First-principles data

Task: estimate the r2SCAN+rVV10 result for the (010) HgCd2Te3 surface in Cc.
Answer: ionization potential 5.41 eV

Task: estimate the r2SCAN+rVV10 result for the (10-11) BaMg2Sb2 surface in P-3m1.
Answer: ionization potential 3.93 eV

Task: estimate the r2SCAN+rVV10 result for the (10-11) MgZn2As2 surface in P-3m1.
Answer: ionization potential 4.28 eV

Q: What does r²SCAN give for the (21-34) surface of Ca3MoO6 in R-3?
A: The ionization potential is 4.58 eV.

Q: What does r2SCAN+rVV10 give for the (110) surface of PbSn4Te5 in I4/mmm?
A: The ionization potential is 4.39 eV.

Task: estimate the r²SCAN result for the (100) surface of Ag2HgGeO4 in Fmm2.
Answer: ionization potential 6.21 eV

Task: estimate the r2SCAN+rVV10 result for the (010) monoclinic zinc tungsten oxide surface.
Answer: ionization potential 7.44 eV

Task: estimate the r²SCAN result for the (110) In2SnTe surface in I-42d.
Answer: ionization potential 4.65 eV

Task: estimate the r2SCAN+rVV10 result for the (010) BeSnAsP surface in Cc.
Answer: ionization potential 5.23 eV

Task: estimate the r2SCAN+rVV10 result for the (0001) Li3LaAs2 surface in P-3m1.
Answer: ionization potential 3.34 eV

Task: estimate the r2SCAN+rVV10 result for the (102) PrZnSbO surface in P4/nmm (remark: 4f levels left out).
Answer: ionization potential 3.58 eV

Q: What does r2SCAN+rVV10 give for the (11-20) ordered Cd0.2Zn0.8S surface in R3m?
A: The ionization potential is 6.28 eV.

Task: estimate the r2SCAN+rVV10 result for the (110) elpasolite Cs2NaBiBr6 surface.
Answer: ionization potential 6.42 eV

Q: What does r²SCAN give for the (001) KMgAs surface in P4/nmm?
A: The ionization potential is 2.08 eV.

Q: What does r2SCAN+rVV10 give for the (001) scheelite-type calcium selenate surface?
A: The ionization potential is 7.93 eV.

Q: What does r2SCAN+rVV10 give for the (010) ZnInAsTe surface in Pmn2_1?
A: The ionization potential is 5.20 eV.

Q: What does r²SCAN give for the (311) Hf2TiO6 surface in Pbcn?
A: The ionization potential is 7.04 eV.

Q: What does r2SCAN+rVV10 give for a (001) slab of CdSeO3 (cadmium selenite) in Pnma?
A: The ionization potential is 6.91 eV.

Task: estimate the r²SCAN result for the (11-1) CuPdF4 surface in C2/m.
Answer: ionization potential 6.81 eV

Task: estimate the r²SCAN result for the (001) surface of rorisite (CaClF) in P4/nmm.
Answer: ionization potential 8.40 eV

Task: estimate the r²SCAN result for a (001) slab of bridgmanite (magnesium metasilicate) in Pnma.
Answer: ionization potential 6.82 eV

Q: What does r2SCAN+rVV10 give for a (001) slab of Cs2WO4 (caesium tungstate) in Pnma?
A: The ionization potential is 5.72 eV.

Task: estimate the r²SCAN result for the (001) TlV3O8 surface in P2_1/m.
Answer: ionization potential 6.81 eV

Q: What does r²SCAN give for the (10-3) surface of Sr4BiO7 in P21?
A: The ionization potential is 4.35 eV.